Simulation summary

When ZnAt2 (P-3m1) is calculated with rVV10, the harmonic mean of the directional hole effective masses is 0.469 m₀, the Hill-averaged shear modulus GH is 6.95 GPa, the Hill-averaged Young's modulus is 18.90 GPa, the C11 is 44.28 GPa and the C12 is 23.75 GPa. When orthorhombic NbAu3Se2Te2 (No. 35) is calculated with HSE06 hybrid DFT, the ΔHf is -0.40 eV per atom. When tetragonal Ti-Au-Cu compound TiAu2Cu (No. 123) is calculated with DFT (PBEsol), the V/N is 15.3 A^3/atom. We ran DFT (PBEsol) on orthorhombic Li2GeSiS4 (No. 42) and found that its ΔHf is -0.85 eV per atom. When MgCdSn2O6 (Pm) is calculated with r2SCAN meta-GGA (remark: doubtful), the harmonic mean of the directional hole effective masses is 1.679 m₀. When tetragonal Zr-Cd compound Zr2Cd3 (No. 129) (fixed Zr2Au3 cell) is calculated with DFT (PBEsol), the electronic DOS in a window of about ±0.2 eV centered on the Fermi energy is 1.052 states/eV per atom. When orthorhombic Hf-Nb-Fe compound HfNbFe (No. 74) is calculated with HISS, the V/N is 16.5 A^3/atom. When rhombohedral palladium nickel silicide PdNiSi4 (No. 166) is calculated with PET-OMat-S (machine-learned potential) (remark: doubtful: it relaxed to a cell whose proportions differ from the given one's by over 8%), the lowest optical-branch frequency at the BZ center (negative for an imaginary mode) is 60.23 1/cm. We ran r²SCAN50 on rhombohedral sodium gadolinium selenide NaGdSe2 (No. 166) and found that its total magnetic moment per atom is 1.75 μB/atom. We ran HSE06+D3(BJ) on trigonal MoNbS3Se (No. 156) and found that its V/N is 17.9 A^3/atom. When tetragonal Sn2Ca2GeP (No. 99) is calculated with DFT (PBEsol), the resistivity–mean free path product in the basal plane is 19.20 10⁻¹⁶ Ω m², the ρλ along the c-axis is 40.74 10⁻¹⁶ Ω m², the Poisson's ratio (Voigt–Reuss–Hill average) is 0.268, the polycrystalline longitudinal sound velocity is 4.058 km/s, the polycrystalline shear wave velocity is 2.286 km/s and the Debye characteristic temperature from elastic data is 256.4 K. We ran DFT (PBEsol) on tetragonal zinc tin arsenide (ZnSnAs2) (No. 115) (remark: without LO-TO splitting) and found that its top zone-centre optical mode is 237 1/cm. When rhombohedral radium aluminum bromide RaAl2Br6 (No. 146) is calculated with HSE06+D3(BJ), the V/N is 35.2 A^3/atom. We ran sX-LDA on monoclinic lithium mercury bromide LiHgBr3 (No. 12) (+0.5% (001) biaxial strain) and found that its theoretical energy band gap is 2.72 eV. We ran BEEF-vdW on monoclinic hafnium tantalum niobium silicide HfTaNbSi6 (No. 3) and found that its V/N is 15.1 A^3/atom. We ran HSE06 hybrid DFT on cubic CrBa2TeO6 (No. 225) and found that its electronic DOS in a window of about ±0.2 eV centered on the Fermi energy is 0.033 states/eV per atom, its near-EF spin polarization is -41.19 %, its Hill-averaged shear modulus GH is 95.82 GPa, its Hill-averaged Young's modulus is 236.9 GPa, its maximum local spin moment is 2.921 μ_B and its Poisson's ratio (Voigt–Reuss–Hill average) is 0.236. When trigonal WVCN (No. 156) (uniaxial strain ε = -0.8% along [11-20]) is calculated with HSE06 hybrid DFT, the theoretical energy band gap is 0.00 eV. We ran DFT-LDA on cubic pyrochlore calcium pyrotantalate (remark: doubtful: it includes the strain energy of another functional's geometry) and found that its ΔHf is -3.43 eV per atom. When LaRuRh2B (P4/mmm) is calculated with DFT (PBEsol) (remark: without LO-TO splitting), the top zone-centre optical mode is 523 1/cm. We ran DFT (PBEsol) on Ga4AlSb3As2 (Imm2) and found that its bulk modulus is 57 GPa. We ran DFT-LDA on cubic Cs3SO4Br (No. 215) and found that its V/N is 27.8 A^3/atom. When monoclinic hafnium ruthenium titanium nitride HfRuTi2N2 (No. 6) is calculated with WC (remark: doubtful: it includes the strain energy of another functional's geometry), the ΔHf is -1.07 eV per atom. When tetragonal Ti-Mo-Ru compound Ti2MoRu (No. 123) is calculated with HSE03+SOC, the V/N is 14.9 A^3/atom. We ran HSE06 hybrid DFT on tetragonal Hf-Zn-Bi compound HfZnBi (No. 139) and found that its theoretical energy band gap is 0.00 eV.